formula & case & method & remark & result \\
\hline
ZB AlN containing 4.17% scandium (cation basis) & fully relaxed Al46Sc2N48 supercell, one special quasi-random structure & r²SCAN+rVV10 & - & ECN of Al 4.0; average bond length of Al 1.893 Å; ECN of Sc 4.0; average bond length of Sc 2.047 Å; ECN of N 4.0; average bond length of N 1.897 Å \\
ZrO2, tetragonal, S.G. P42/nmc, cation sites 6.25% Al and 6.25% Ta & in-plane cell vectors of the polar phase's (001) plane scaled by -2% biaxial strain, own orientation of lowest energy, one special quasi-random Zr28Al2Ta2O64 cell & r²SCAN+rVV10 & the tetragonal cell is distorted, and is tetragonal only on average & ECN of Al 4.0; average bond length of Al 1.804 Å; ECN of Zr 6.6; average bond length of Zr 2.131 Å; ECN of Ta 6.1; average bond length of Ta 2.007 Å \\
polar orthorhombic (Pca21) HfO2 with Al on 6.25% of the cation sites, Sc on 6.25% of the cation sites and compensating vacancies on 3.12% of the O sites & stress-free, one quasi-random Hf28Al2Sc2O62 cell & r²SCAN+rVV10 & - & ECN of Al 5.4; average bond length of Al 1.919 Å; ECN of Hf 6.5; average bond length of Hf 2.120 Å; ECN of Sc 6.4; average bond length of Sc 2.137 Å \\
wurtzite-type AlN with iron substituted on 4.17% of the cation sites & fully relaxed Al46Fe2N48 supercell, one special quasi-random structure & r²SCAN+rVV10 & - & ECN of Al 4.0; average bond length of Al 1.889 Å; ECN of Fe 4.0; average bond length of Fe 1.958 Å; ECN of N 4.0; average bond length of N 1.892 Å \\
wurtzite Al0.75Sc0.25N with Ca on 18.8% of the cation sites and compensating vacancies on 6.25% of the N sites & stress-free, one quasi-random Al27Sc12Ca9N45 cell & r²SCAN+rVV10 & - & ECN of Al 3.9; average bond length of Al 1.924 Å; ECN of Ca 4.3; average bond length of Ca 2.348 Å; ECN of Sc 4.4; average bond length of Sc 2.116 Å \\
wurtzite Al0.83Sc0.17N with Ga on 16.7% of the cation sites & stress-free, one quasi-random Al32Sc8Ga8N48 cell & r²SCAN+rVV10 & - & ECN of Al 4.0; average bond length of Al 1.898 Å; ECN of Ga 4.0; average bond length of Ga 1.953 Å; ECN of Sc 4.0; average bond length of Sc 2.065 Å \\
wurtzite-type Al0.67Sc0.33N with gallium substituted on 8.33% of the cation sites & (0001) film, in-plane biaxial strain -2%, a single quasi-random Al28Sc16Ga4N48 configuration & r²SCAN+rVV10 & - & ECN of Al 4.0; average bond length of Al 1.893 Å; ECN of Sc 4.0; average bond length of Sc 2.057 Å; ECN of Ga 4.0; average bond length of Ga 1.945 Å \\
zb-AlN:Ca,Ti with Ca on 8.33% and Ti on 8.33% of cation sites & fully relaxed Al40Ca4Ti4N48 supercell, one special quasi-random structure & r²SCAN+rVV10 & - & ECN of Al 4.0; average bond length of Al 1.900 Å; ECN of Ti 3.9; average bond length of Ti 1.922 Å; ECN of Ca 4.0; average bond length of Ca 2.240 Å \\